Computed values

With r²SCAN ΔSCF on r²SCAN+rVV10 geometries, we obtain for a C atom (in C4H11N2Zr; bonded to 2 H, N and Zr, and to Zr of the surface) of the adsorbed product of the step O-Zr(NMe2)3* → O-Zr(NMe2)(NMeCH2)* + HNMe2 (earlier: Zr(NMe2)4 binds at O-H and loses NMe2 as HNMe2) on ZrO₂(1̄11) (monoclinic, hydroxylated, bridging OH at 4.5 nm⁻²) (adsorbed at an areal density of 0.75/nm²) (remark: not checked against measurements; the product may have lower forms) a core-electron binding-energy shift, C 1s, relative to C bonded to 3 H and N in Zr(NMe2)4 gas, averaged over 8 such sites of -2.38 eV, an initial-state part of the C 1s shift (relative to C bonded to 3 H and N in gaseous Zr(NMe2)4, a mean over 8 such atoms) of -0.34 eV and a final-state (screening) part of the C 1s shift relative to C bonded to 3 H and N in gaseous Zr(NMe2)4, a mean over 8 such atoms of -2.04 eV.
Calculations on a C atom (in C9H24HfN3; bonded to 3 H and N; one of 3 alike) of the adsorbed product of the step O-H* + Hf(NEtMe)4 → O-Hf(NEtMe)3* + HNEtMe on (1̄11)-oriented monoclinic HfO₂ after surface hydroxylation (2.3 × 10¹⁴ terminal and 2.3 × 10¹⁴ bridging OH groups/cm²) (adsorbed at an areal density of 0.76/nm²) with PBEsol ΔSCF on r²SCAN+rVV10 geometries (remark: not checked against measurements; the product may have lower forms) yield a core-level shift of C 1s, referenced to C bonded to 3 H and N in isolated Hf(NEtMe)4, mean of 4 such atoms of -0.12 eV.
With r²SCAN ΔSCF on r²SCAN+rVV10 geometries, we obtain for a C atom (bonded to 3 H and In; one of 3 alike) of intact adsorbed InMe3 on AlN(101̄0) slab with each top Al terminated by a single OH and each top N by a single H (adsorbed at an areal density of 1.08/nm²) (remark: not checked against measurements; the surface is metastable, as it has a lower form) a shift in carbon 1s binding energy from that of carbon bonded to 3 H and In in trimethylindium vapour of -1.46 eV, an initial-state effect on the C 1s CLBE shift, referenced to C bonded to 3 H and In in InMe3 vapor of -0.45 eV and a ΔEFS(C 1s) relative to C bonded to 3 H and In in gaseous InMe3 of -1.01 eV.
Calculations on a C atom (in CO; bonded to O, and to 3 W of the surface) of the adsorbed product of the step Ni(CO)4 → Ni(CO)3* + CO* on pristine tungsten (110) substrate (adsorbed at an areal density of 0.88/nm²) with r²SCAN ΔSCF on r²SCAN+rVV10 geometries (remark: not checked against measurements; the product may have lower forms) yield a C 1s BE shift (adsorbate-free surface WF added, ref. C bound to O and Ni in Ni(CO)₄ gas) of -4.29 eV, an initial-state part of the C 1s shift (relative to C bonded to O and Ni in gaseous Ni(CO)4, after adding the adsorbate-free surface's work function) of -0.43 eV and a final-state (screening) part of the C 1s shift (relative to C bonded to O and Ni in gaseous Ni(CO)4, after adding the adsorbate-free surface's work function) of -3.86 eV.
With PBEsol ΔSCF on r²SCAN+rVV10 geometries, we obtain for a C atom (in C2CoNO3; bonded to O and Co, and to Ir of the surface) of reacted Co(CO)3(NO) (split into C2CoNO3 (on Ir) and CO (on Ir)) on pristine iridium (111) substrate (adsorbed at an areal density of 0.98/nm²) (remark: not checked against measurements; other products may be lower) a C 1s BE shift (adsorbate-free surface WF added, ref. C bound to O and Co in Co(CO)₃(NO) gas) of -2.54 eV.
Calculations on a C atom (in a molecule with no bond to the surface; bonded to 3 H and C; one of 2 alike) of intact adsorbed tricarbonyl(2,3-dimethylbutadiene)ruthenium on hydroxylated α-Al₂O₃(0001) (15.3 bridging OH/nm²) (adsorbed at an areal density of 0.73/nm²) with PBEsol ΔSCF on r²SCAN+rVV10 geometries (remark: not checked against measurements) yield a core-level C 1s binding-energy shift (relative to C bonded to 3 H and C in gaseous Ru(dmbd)(CO)3) of -1.70 eV.
Calculations on a C atom (in C4H10Al; bonded to 3 H and C; one of 2 alike) of the adsorbed product of the step AlEt3 → AlEt2* + Et* on bare TiN(100) (coverage 0.86 per nm²) with RPBE ΔSCF on r²SCAN+rVV10 geometries (remark: not checked against measurements; the product may have lower forms; the hole is probably overscreened in this small cell) yield a core-level C 1s binding-energy shift (relative to C bonded to 3 H and C in gaseous AlEt3, after adding the adsorbate-free surface's work function) of -2.26 eV.
Calculations on a C atom (in C8H17N2Ni; bonded to 3 H and C; 3.1 Å above the adsorbate-free surface's top heavy atom; one of 4 alike) of the adsorbed product of the step O-H* + Ni(iPr-amd)2 → O-Ni(iPr-amd)* + HiPr-amd (iPr-amd = N,N'-diisopropylacetamidinato) on α-cristobalite SiO₂(101) surface with 4.9 single silanol groups per nm² (adsorbed at an areal density of 0.61/nm²) with r²SCAN ΔSCF on r²SCAN+rVV10 geometries (remark: not checked against measurements; the product may have lower forms) yield a ΔEB(C 1s) relative to C bound to 4 H in CH₄(g) of -0.10 eV, an initial-state contribution to the C 1s core-level shift relative to C bonded to 4 H in gas-phase CH₄ of 1.18 eV and a C 1s final-state shift (screening part only) vs. C bonded to 4 H in CH₄(g) of -1.28 eV.
With PBEsol ΔSCF on r²SCAN+rVV10 geometries, we obtain for a C atom (in CH3; bonded to 3 H, and to Pt of the surface; one of 2 alike) of reacted InMe3 (split into CH3In (on Pt) and 2 × CH3 (on Pt)) on bare Pt(111) (coverage 0.94 per nm²) (remark: not checked against measurements; other products may be lower) a work-function-corrected C 1s BE shift (adsorbate-free surface Φ added) relative to C coordinated to 3 H and one In in trimethylindium (TMI) vapor of -0.56 eV.
Calculations on a C atom (bonded to 3 H and N; one of 8 alike) of intact adsorbed Zr(NMe2)4 on pristine RuAl(110) (adsorbed at an areal density of 1.00/nm²) with RPBE ΔSCF on r²SCAN+rVV10 geometries (remark: not checked against measurements) yield a core-level C 1s binding-energy shift (relative to C bonded to 3 H and N in gaseous Zr(NMe2)4, a mean over 8 such atoms, after adding the adsorbate-free surface's work function) of -0.80 eV.
Calculations on a C atom (bonded to H and 2 C, and to Si of the surface) of intact adsorbed HfCp(NMe2)3 on beta-Si₃N₄ (0001) (clean surface) (adsorbed at an areal density of 0.67/nm²) with PBEsol ΔSCF on r²SCAN+rVV10 geometries (remark: not checked against measurements; the surface is metastable, as it has a lower form; partly dissociated, with a bond stretched by over 18%; at best metastable, as a reacted form is lower) yield a shift in carbon 1s binding energy from that of carbon bonded to H, 2 C and Hf in gaseous cyclopentadienyltris(dimethylamido)hafnium of 0.06 eV.
Calculations on a C atom (in C4H12NSi; bonded to 2 H, N and C; one of 2 alike) of the adsorbed product of the step SiH2(NEt2)2 → SiH2(NEt2)* + NEt2* on bare wurtzite ZnO(101̄0) surface (adsorbed at an areal density of 0.75/nm²) with PBEsol ΔSCF on r²SCAN+rVV10 geometries (remark: not checked against measurements; the product may have lower forms) yield a C 1s binding energy shift relative to gas-phase SiH2[N(C2H5)2]2 (C bonded to 2 H, N and C) of 0.12 eV.
Calculations on a C atom (bonded to 3 H and N; one of 8 alike) of intact adsorbed Hf(NMe2)4 on (111)-oriented bixbyite In₂O₃ with a bare surface (adsorbed at an areal density of 0.56/nm²) with r²SCAN ΔSCF on r²SCAN+rVV10 geometries (remark: not checked against measurements) yield a core-level C 1s binding-energy shift relative to C bonded to 3 H and N in gaseous Hf(NMe2)4, a mean over 8 such atoms of -0.07 eV, an initial-state component of the C 1s core-level shift (CLS) with respect to C bonded to 3 H and N in the free Hf(NMe2)4 molecule, averaged over the 8 such atoms of 1.05 eV and a final-state part of the C 1s binding-energy shift vs. the mean of 8 C atoms bonded to 3 H and N in gas-phase Hf(NMe2)4 of -1.12 eV.
Calculations on a C atom (bonded to 4 Si at 1.83 to 1.91 Å; 2.2 Å from the defect's centre; 2.2 Å into the 4H-SiC from the interface) at interstitial H (charge -1; 3.7 Å into the 4H-SiC from the interface) in a stack of SiO₂/4H-SiC(112̄0) structure after nitridation with HSE06 ΔSCF (remark: atoms' shifts narrowly missed their lab check; one small model of the interface) yield a C 1s XPS chemical shift from the mean binding energy in the defect-free 4H-SiC interior of -0.69 eV.
Calculations on a C atom (in C2H5; bonded to 2 H and C, and to O of the surface) of reacted ZnEt2 (split into C2H5Zn (on Cu and O) and C2H5O (with O from the slab, with no bond to the surface)) on pristine Cu₂O(111) (adsorbed at an areal density of 0.81/nm²) with PBEsol ΔSCF on r²SCAN+rVV10 geometries (remark: not checked against measurements; another termination may be more stable; the surface is metastable, as it has a lower form; includes a rearrangement of the slab; other products may be lower; less sure, as electrons probably drifted into a level that the hole pulls down) yield a core-level C 1s binding-energy shift relative to C bonded to 2 H, C and Zn in gaseous ZnEt2 of 1.65 eV.
Calculations on a C atom (bonded to H, O and 2 C) of intact adsorbed iPrOH on bare InP(110) (coverage 0.68 per nm²) with r²SCAN ΔSCF on r²SCAN+rVV10 geometries (remark: not checked against measurements) yield a C 1s BE shift referenced to C bonded to H, O and 2 C in gas-phase iPrOH of -0.42 eV, an initial-state part of the C 1s shift (relative to C bonded to H, O and 2 C in gaseous iPrOH) of 1.17 eV and a final-state (screening) part of the C 1s shift (relative to C bonded to H, O and 2 C in gaseous iPrOH) of -1.59 eV.